bare Mo(110), ordered monolayer of the carboxylic acid C12H25NO2 (R-COOH → RCOO* + ½ H2, R = 11-aminoundecyl), 4.09 molecules per nm², 2 per cell | optB88-vdW on rev-vdW-DF2 geometries (remark: not checked against measurements; noisy by about 0.05 eV) | work function of the uncoated surface: 4.85 eV
clean Ta-terminated θ-TaN(0001), ordered monolayer of the amine C4H11N (R-NH2 → RNH2*, R = butyl), 3.84 molecules/nm², 2 per cell | r2SCAN+rVV10 on rev-vdW-DF2 geometries (remark: not checked against measurements) | work function of the uncoated surface: 5.24 eV
bare Ir(111), ordered monolayer of the phosphonic acid C7H9O3P (R-PO(OH)2 → RPO3H* + ½ H2, R = benzyl), 4.49 molecules per nm², 2 per cell | BEEF-vdW on rev-vdW-DF2 geometries (remark: not checked against measurements) | work function of the uncoated surface: 5.72 eV
bare (111)-oriented platinum surface, ordered monolayer of the sulfonic acid C4H10O3S (R-SO3H → RSO3* + ½ H2, R = butyl), 5 molecules/nm², 1 per cell | BEEF-vdW on rev-vdW-DF2 geometries (remark: not checked against measurements) | work function of the uncoated surface: 5.92 eV